wurtzite AlN [P63mc], B on Al's site next to Ca on Al's site, charge 0, spin 1/2, about Cs symmetry, nucleus: Al with 4 N at 1.82 to 1.91 Å, 1.91 Å from the atom with the most spin, mean of 2 alike by PBEsol on HSE06 geometries → ²⁷Al nuclear quadrupole coupling constant (NQCC) 4.88 MHz, integrated spin magnetization in the atom's Voronoi volume 0.001 electrons